Crystal & Symmetry & Functional & Remark & ΔHf [eV/atom] \\
\hline
C4Ge2Pb3Sn3 & Cm, No. 8 & DFT-PBEsol & - & 0.91 \\
BaMgSn & P4/nmm, No. 129 & DFT-HSE06 & doubtful: it includes the strain energy of another functional's geometry & -0.67 \\
Al6Ga2Mn & P-62m, No. 189 & DFT (LDA) & doubtful: it includes the strain energy of another functional's geometry & -0.09 \\
Mg2NbPd3 & P4/mmm, No. 123 & vdW-DF & - & -0.59 \\
As2Ba2Zn & Ibam, No. 72 & PET-MAD-S 1.6+D3(BJ) (machine-learned potential) & - & -1.19 \\
In3La3Rh2 & P-62m, No. 189 & WC & doubtful: it includes the strain energy of another functional's geometry & -0.62 \\
LuOPZn & R-3m, No. 166 & DFT-r2SCAN & - & -2.03 \\
AlN2STi4 & P-6m2, No. 187 & DFT-r2SCAN & - & -1.51 \\